Computed values

Formula; Space group; Case; Functional; Remark; Result
Ge; P63/mmc; Ge-site Te substitution at the I3 (T2) fault lying in the (0001) plane, 0 charge state, referenced to the corresponding site in the bulk; HSE06 on r2SCAN geometries (VASP); "not checked against measurements; the cell has little or no gap; the charge may not stay on the guest; a lower structure may be missing"; "site energy ΔE in a hexagonal (ABA) stacking environment, 1.2 Å from the central plane of the planar defect 0.125 eV; segregation energy in a cubic-stacked layer 2.1 Å from the fault centre -0.099 eV"
CSi; P63mc; one Sb atom replacing Si at a (6,2) stacking fault (double Shockley type) on the (0001) plane, polytype 4H, Zhdanov indices listed towards the silicon face, defect charge +1, with respect to its bulk h site on whichever side of the polar fault is lower in energy; r2SCAN (VASP); "not checked against measurements; uncertain by about 0.01 eV from the potential step across the fault"; "site energy E_site in cubic (ABC) stacking at a distance of 0.9 Å from the central plane of the fault in the anion-face direction 0.121 eV; E_site at d = 1.6 Å from the fault center (cation-face side, cubic layer) 0.186 eV; site energy E_site in cubic (ABC) stacking at a distance of 3.5 Å from the central plane of the fault in the anion-face direction 0.053 eV; E_site at d = 4.1 Å from the fault center (cation-face side, cubic layer) 0.256 eV; E_site at d = 14.2 Å from the fault center (cation-face side, cubic layer) 0.284 eV"
Si; Fd-3m; Zr substituting for Si at an intrinsic stacking fault (ISF) on (111), 0 charge state, referenced to the corresponding site in the bulk; r2SCAN (VASP); "not checked against measurements; a lower structure may be missing"; "site energy ΔE in a hexagonal (ABA) stacking environment, 0.4 Å from the central plane of the planar defect -0.511 eV; site energy ΔE in a hexagonal (ABA) stacking environment, 2.8 Å from the central plane of the planar defect 0.033 eV; segregation energy in a cubic-stacked layer 3.6 Å from the fault centre -0.519 eV; segregation energy in a cubic-stacked layer 5.9 Å from the fault centre 0.029 eV; segregation energy in a cubic-stacked layer 9.8 Å from the fault centre -0.001 eV"
Ru; Fm-3m; interstitial hydrogen at an intrinsic stacking fault on the (111) plane, most favorable bulk site taken as the zero of energy; r2SCAN (VASP); not checked against measurements; "relative energy of the site adjacent to 6 ruthenium atoms at a distance of 0.0 Å from the middle of the fault 0.299 eV; relative energy of the site adjacent to 6 ruthenium atoms at a distance of 2.2 Å from the middle of the fault 0.147 eV; relative energy of the site adjacent to 4 ruthenium atoms at a distance of 2.7 Å from the middle of the fault 0.458 eV; relative energy of the site adjacent to 6 ruthenium atoms at a distance of 4.3 Å from the middle of the fault 0.018 eV; relative energy of the site adjacent to 4 ruthenium atoms at a distance of 9.2 Å from the middle of the fault 0.333 eV"
InP; F-43m; interstitial sodium at an intrinsic stacking fault on the (111) plane, charge state +1, relative to its most stable bulk site on the lower-energy side of the polar fault; r2SCAN (VASP); "not checked against measurements; uncertain by about 0.005 eV from the potential step across the fault"; "E_site (1.7 Å from the fault midplane toward the cation face, neighbors: 3 P + 3 In) -0.275 eV; E_site (1.8 Å from the fault midplane toward the anion face, neighbors: 3 P + 3 In) -0.260 eV; defect site energy at a distance of 4.7 Å from the central plane of the fault in the anion-face direction (coordination: 4 P) 0.023 eV; E_site (4.7 Å from the fault midplane toward the cation face, neighbors: 4 In + 6 P) 0.153 eV; defect site energy at a distance of 5.6 Å from the central plane of the fault in the cation-face direction (coordination: 4 P) -0.001 eV; E_site (11.6 Å from the fault midplane toward the cation face, neighbors: 4 In + 6 P) 0.160 eV"
GaAs; F-43m; interstitial He at the extrinsic stacking fault on (111), charge 0, relative to its lowest site in the bulk; PBEsol on rescaled r2SCAN geometries (VASP); not checked against measurements; "defect site energy at a distance of 0.4 Å from the central plane of the fault in the anion-face direction (coordination: 4 Ga) 0.010 eV; E_site (3.2 Å from the fault midplane toward the cation face, neighbors: 3 Ga + 3 As) -0.173 eV"
GaP; F-43m; Mn substituting for Ga at an intrinsic stacking fault (ISF) on (111), charge state -1, relative to its bulk site on the lower-energy side of the polar fault; HSE06 on r2SCAN geometries (VASP); "not checked against measurements; uncertain by about 0.005 eV from the potential step across the fault"; "E_seg (hexagonal stacking, 0.4 Å from the fault midplane toward the cation face) -0.034 eV; E_site (hexagonal stacking, 2.8 Å from the fault midplane toward the anion face) -0.026 eV"
Al; Fm-3m; Cd substituting for Al at the (111) coherent twin boundary, ΔE = E(site) − E(bulk site); PBEsol on rescaled r2SCAN geometries (VASP); not checked against measurements; "site energy ΔE in a hexagonal (ABA) stacking environment, 0.0 Å from the central plane of the planar defect -0.024 eV; segregation energy in a cubic-stacked layer 2.3 Å from the fault centre 0.007 eV"
Al3Sc; Pm-3m; Sc substituting for Al at the (111) antiphase boundary, with a 1/2[1-10] translation across the fault, measured from the value at its bulk site; PBEsol on rescaled r2SCAN geometries (VASP); not checked against measurements; "E_site at d = 1.1 Å from the fault center (neighbors: 8 Al, 4 Sc) -0.242 eV; E_site at d = 1.1 Å from the fault center (neighbors: 9 Al, 3 Sc) -1.279 eV"
GaSb; F-43m; Al on Ga's site at the antiphase boundary on (110), charge 0, relative to its site in the bulk; HSE06 on r2SCAN geometries (VASP); not checked against measurements; "E_site at d = 1.0 Å from the fault center (neighbors: 1 Ga, 3 Sb) 0.135 eV; relative energy of the site adjacent to 4 antimony atoms at a distance of 3.3 Å from the middle of the fault 0.003 eV"